Computed values

When Ba2Ir2In3 (C2/m) is calculated with r2SCAN, the quadrupole coupling size (Ir) is 499 MHz and the highest NQR line (Ir) is 269 MHz.
We ran r2SCAN on AlHfIr2La (I-4m2, No. 119) and found that its field gradient Vzz (Hf) is 13.2 ×10²¹ V/m².
We ran r2SCAN on Mg2(SO3)(SO4) (P-1) and found that its electron polaron mass is 4.9 m_e.
When the 193Ir Mössbauer spectrum of LaIrIn3 (Pnma) is calculated with r2SCAN, the quadrupole splitting (Ir) is 0.58 mm/s, the field gradient Vzz (Ir) is 3.77 ×10²¹ V/m² and the field gradient's asymmetry (Ir) is 0.05.
When AsFeNTh (P4/nmm, No. 129) is calculated with r2SCAN, the widest phonon gap is 68 cm-1.
When Fe3Ge2SiTi3 (P-62m, No. 189) is calculated with r2SCAN+SOC, the magnetic anisotropy constant is 0.11 MJ/m³ and the magnetic anisotropy energy is 0.029 meV per magnetic atom.
When FeGe2IrY (I-4m2, No. 119) is calculated with r2SCAN, the quadrupole coupling size (Ir) is 46.2 MHz and the highest NQR line (Ir) is 23.2 MHz.
When the 197Au Mössbauer parameters of Au2CaZn5 (Immm, No. 71) is calculated with r2SCAN, the quadrupole splitting (Au) is 1.96 mm/s, the field gradient Vzz (Au) is 16.7 ×10²¹ V/m² and the field gradient's asymmetry (Au) is 0.82.
We ran HSE06+SOC on AgSe2Y (P212121, No. 19) and found that its undoped conductivity over relaxation time (900 K) is 1.7e-05 ×10¹⁸ per Ω m s.
When FeMn3 (Pmm2, No. 25) is calculated with r2SCAN+SOC, the magnetic anisotropy constant is 0.67 MJ/m³ and the magnetic anisotropy energy is 0.058 meV per magnetic atom.
We ran HSE06 on Pt vacancy in Ta2Pt3Se8 (Pbam) (site 2a at 0 0 0) and found that its transition level above valence band (0/-1) is 0.68 eV, its transition level below conduction band (0/-1) is 0.48 eV, its transition level above valence band (-1/-2) is 0.91 eV and its transition level below conduction band (-1/-2) is 0.26 eV.
We ran r2SCAN+rVV10 on AuIn5Se8 (C2, No. 5) and found that its field gradient Vzz (Au) is 5.05 ×10²¹ V/m², its field gradient's asymmetry (Au) is 0.41, its quadrupole coupling size (Au) is 66.8 MHz and its highest NQR line (Au) is 34.3 MHz.
When Cl2Fe (C2/m, No. 12) is calculated with r2SCAN+U+rVV10 shifted to the HSE06 gap, the onset of direct absorption at 1 per μm is 3.64 eV, the calculated onset above band gap is 0.62 eV, the onset of direct absorption at 10 per μm is 5.23 eV, the direct absorption at 589 nm is 0.00 per μm and the efficiency of an ideal solar cell 0.5 μm thick by direct absorption is 1.3 %.
We ran r2SCAN+SOC on La3MnIn3Ge2 (P-62m) and found that its orbital moments (spins along c, La) is -0.005 μB, its orbital moments (spins along c, Mn) is -0.006 μB and its orbital moments (spins along a, Mn) is 0.006 μB.
When hole-type charge carriers in InS2Tl-III (P63/mmc, No. 194) is calculated with HSE06+SOC, the Seebeck coefficient at 600 K (doping 1e+21 per cm³) is 49 μV/K.
We ran r2SCAN with HSE06 band edges on Nb at the Hf position in Ba2Hf3O8 (C2/m, No. 12) (site multiplicity 4, Wyckoff letter h, frac. coords 0 0.26 0.5) and found that its zero phonon line (hole capture at charge 0) is 4.04 eV, its relaxation energy (hole capture at charge 0) is 1.25 eV, its mean phonon energy (hole capture at charge 0) is 65 meV, its lower bound on the Huang Rhys factor (hole capture at charge 0) is 19.2, its classical barrier to nonradiative capture (hole capture at charge 0) is 1.56 eV and its emission peak if radiative (hole capture at charge 0) is 2.79 eV.
When the 197Au Mössbauer parameters of Au2Mg2YZn2 (R-3m, No. 166) is calculated with r2SCAN, the quadrupole splitting (Au) is 2.18 mm/s, the field gradient Vzz (Au) is 20.6 ×10²¹ V/m² and the field gradient's asymmetry (Au) is 0.00.
We ran r2SCAN+SOC on I4InKMn (P21/m, No. 11) and found that its orbital moments (spins along b, Mn) is 0.035 μB and its orbital moments (spins along [1 0 0.57], Mn) is 0.027 μB.
When AuBaLaSe3 (Cmcm, No. 63) is calculated with r2SCAN+rVV10, the field gradient Vzz (Au) is -9.49 ×10²¹ V/m², the field gradient's asymmetry (Au) is 0.78, the quadrupole coupling size (Au) is 126 MHz and the highest NQR line (Au) is 68.9 MHz.
When a film of Bi2OS2(001) on Al5C3N(0001) is calculated with r2SCAN+rVV10 with HSE06 band edges, the valence offset (film less substrate) is -0.52 eV and the conduction offset (film less substrate) is -2.16 eV.
We ran r2SCAN on CeOS2Sn (P4/nmm, No. 129) and found that its field gradient Vzz (Sn) is -6.54 ×10²¹ V/m², its field gradient's asymmetry (Sn) is 0.00, its field gradient Vzz (O) is 0.78 ×10²¹ V/m², its field gradient's asymmetry (O) is 0.21, its quadrupole coupling size (O) is 0.485 MHz and its highest NQR line (O) is 0.144 MHz.
We ran r2SCAN+rVV10 with HSE06 band edges on Fm-3m SnF3(110) on Fd-3m C(110) and found that its valence offset (film less substrate) is -0.32 eV and its conduction offset (film less substrate) is -1.66 eV.
We ran r2SCAN with HSE06 band edges on Gd at the Na position in AsNa3S3 (P213, No. 198) (site 4a: 0.82 0.82 0.82) (remark: further charges may be stable; 4f levels left out) and found that its transition level above valence band (+2/+1) is 1.83 eV and its transition level below conduction band (+2/+1) is 1.60 eV.
We ran r2SCAN+rVV10 with HSE06 band edges on a film of Pb2ZrTiO6(110) [perovskite (100)] on tetragonal PbTiO3(100) and found that its conduction offset (film less substrate) is 0.28 eV.
We ran HSE06+SOC on the GaP1−xSbx (x = 0.4375)/CdxMg1−xS (x = 0.125) interface on GaAs(110) (remark: this method failed a lab check: barrier for electrons) and found that its electron barrier from the first layer into the second is 0.036 eV.
We ran r2SCAN on CoMn4Ru (Cmmm, No. 65) and found that its Curie temperature is 1140 K, its mean field temperature is 1530 K and its Curie Weiss temperature is -1160 K.
We ran r2SCAN+SOC on As2FeTi3 (P-4m2, No. 115) and found that its magnetic anisotropy constant is 0.0099 MJ/m³ and its magnetic anisotropy energy is 0.0056 meV per magnetic atom.
We ran r2SCAN+rVV10 with HSE06 band edges on a film of Sr3GaN3(0001) on hexagonal ZnS(0001)A [4H polytype] and found that its valence offset (film less substrate) is -0.30 eV and its conduction offset (film less substrate) is -2.33 eV.
We ran r2SCAN on B2BaO13S3 (Pnma, No. 62) and found that its vibrational entropy (50 K) is 27 J/(mol K).
We ran r2SCAN+U on MnO12S3Ti (R3c, No. 161) (T/K = 300) and found that its lattice thermal conductivity within one 100 nm grain (a) is 1.4 W/(m K), its lattice thermal conductivity within one 100 nm grain (b) is 1.4 W/(m K) and its lattice thermal conductivity within one 100 nm grain (c) is 2.4 W/(m K).
We ran r2SCAN on GaGeLaY (Amm2, No. 38) and found that its calculated band gap is 0.00 eV.
We ran r2SCAN on P2Sr (P21/c, No. 14) and found that its hole polaron mass is 0.98 m_e.